Simulation summary

[r2SCAN-D4//ωB97X-D3(BJ)] dissociative attachment process e + Te(SiH₃)Cl → Cl + Te(SiH₃)⁻ in the gas phase (remark: not checked against measurements): E_th (thermochemical, 0 K) = 0.14 eV
[r2SCAN+rVV10] bare RuAl(110), surface Ru atom (bonded to 2 H, 6 Al and 4 Ru, and to B of the adsorbate; 0.3 Å above the adsorbate-free surface's top heavy atom) beside intact adsorbed B2H6, coverage 1.00 per nm² (remark: at best metastable, as a reacted form is lower): length of the Ru-B bond to the adsorbed species = 2.15 angstrom